Crystal	Case	Functional	Remark	Relative Gibbs energy of TS3 (Si-N scission, 25 °C, separated reactants = 0) [kJ/mol]
Si nitride Si-N bond cleavage by HF + H3O⁺ (Si(OH)F2-NHSiH3 cluster, water as solvent)	reactants plus 3 explicit H2O, preformed etchant complex conc. 1 M, associative mechanism	PBE0-D3(BJ)/SMD//B3LYP-D4	this method missed its lab check; no saddle was found, so a constrained structure stands in for it	0.4